Simulation summary

InLaO2Se (space group P2/m) (at 10 GPa) was studied in DFT-PBEsol, where its unit-cell parameter a equals 4.926 Å, its b equals 3.396 Å, its unit-cell edge length c equals 5.415 Å, its volumetric mass density equals 6.898 g/cm³, its mean nearest-neighbour distance equals 2.275 Å and its La-site bond length averaged over the 2 nearest neighbours equals 2.193 Å.
TlCsBrF2 (space group Imm2) (+1% uniaxial strain along [001]) was studied in DFT-PBE, where its unit-cell parameter a equals 7.914 Å, its b equals 9.733 Å, its unit-cell edge length c equals 7.671 Å, its volumetric mass density equals 5.117 g/cm³, its mean nearest-neighbour distance equals 2.560 Å and its minimum first-shell coordination distance d_min of F equals 2.219 Å.
Within DFT-PBE, gallium aluminum phosphide (GaAlP2) (space group P-4m2) is found to have a unit-cell parameter a of 3.895 Å, a unit-cell edge length c of 5.502 Å, a volumetric mass density of 3.155 g/cm³ and a mean nearest-neighbour distance of 2.382 Å.
FeCl3 (space group Pm-3m) (at 8 GPa) was studied in DFT-PBEsol, where its unit-cell parameter a equals 4.501 Å, its volumetric mass density equals 2.953 g/cm³, its mean nearest-neighbour distance equals 2.251 Å, its minimum first-shell coordination distance d_min of Cl equals 2.251 Å, its longest Cl–X distance (X = first-shell neighbor) equals 2.251 Å and its volume change equals -11.27 %. Experimentally, FeCl3 (R-3) at ambient pressure has a density of 2.898 g/cm³ (298 K).
Within DFT-PBE, GaAlO3 (space group R3c) is found to have a unit-cell parameter a of 4.939 Å, a unit-cell edge length c of 13.35 Å, a volumetric mass density of 5.112 g/cm³, a mean nearest-neighbour distance of 1.902 Å, a minimum first-shell coordination distance d_min of O of 1.894 Å and a longest O–X distance (X = first-shell neighbor) of 2.118 Å.
Within DFT-PBE, tungsten manganese phosphide (WMn2P12) (space group C2/c) is found to have a unit-cell parameter a of 16.00 Å, a b of 5.733 Å, a unit-cell edge length c of 10.58 Å and a lattice parameter β (conventional cell) of 115.9 °.
Within DFT-PBE, Ni4SiGe3 (space group Pm) (-2% biaxial strain in the (001) plane) is found to have a unit-cell parameter a of 5.251 Å, a b of 3.368 Å, a unit-cell edge length c of 5.927 Å, a volumetric mass density of 7.615 g/cm³, a mean nearest-neighbour distance of 2.326 Å and a minimum first-shell coordination distance d_min of Ge of 2.338 Å.
CoFe4B2Si (space group I4/mcm) was studied in DFT-PBE, where its unit-cell parameter a equals 5.453 Å and its unit-cell edge length c equals 10.30 Å.
Within DFT-PBEsol, In10SbP3As6 (space group P1) is found to have a unit-cell parameter a of 6.087 Å, a b of 9.585 Å, a unit-cell edge length c of 9.588 Å, a volumetric mass density of 5.380 g/cm³, a mean nearest-neighbour distance of 2.597 Å and a minimum first-shell coordination distance d_min of In of 2.554 Å.
Within DFT-PBEsol, Al2NP (space group P3m1) (+1.2% biaxial strain in the (0001) plane) is found to have a unit-cell parameter a of 3.502 Å, a unit-cell edge length c of 5.729 Å, a volumetric mass density of 2.700 g/cm³, a mean nearest-neighbour distance of 2.032 Å, a minimum first-shell coordination distance d_min of N of 1.898 Å and a longest N–X distance (X = first-shell neighbor) of 2.074 Å.
NaLaHf2O6 (space group P4/mmm) (at 9 GPa) was studied in DFT-PBE, where its unit-cell parameter a equals 4.012 Å, its unit-cell edge length c equals 8.178 Å, its volumetric mass density equals 7.756 g/cm³, its mean nearest-neighbour distance equals 2.173 Å, its minimum first-shell coordination distance d_min of Hf equals 2.002 Å and its longest Hf–X distance (X = first-shell neighbor) equals 2.087 Å.
Within DFT-PBE, Mg4SSeTe2 (space group Pm) (at 1.5 GPa) is found to have a unit-cell parameter a of 6.014 Å, a b of 4.317 Å, a unit-cell edge length c of 8.715 Å, a volumetric mass density of 3.401 g/cm³, a mean nearest-neighbour distance of 2.563 Å and a Mg-site bond length averaged over the 4 nearest neighbours of 2.647 Å.